| Crystal | Symmetry | Case | Method | Result |
|---|---|---|---|---|
| Sc8AsP5S2 | Immm | - | PET-OMAD-S (machine-learned potential) | volume 18.0 Å³/atom |
| triclinic GeAsF5 | P1 | - | r2SCAN+rVV10 | calculated band gap 4.35 eV |
| rhombohedral sodium manganese trichloride | R-3 | (10-11) surface, d_slab = 16.2 Å | DFT-r2SCAN | electron affinity 2.71 eV |
| tetragonal Ta3Zr2C5 | I4/mmm | (110) surface, d_slab = 9.1 Å | TASK | density of states within about 0.2 eV of the Fermi level 0.202 states/eV per atom |